DFT results

HSE06@PBE gives a two-dimensional structure of 3R-moly disulfide (space group #160) (5 layers) (remark: doubtful) an E_vac − E_CBM of 4.16 eV. In the lab, MoS2 (P63/mmc) shows an electron affinity of 4 eV.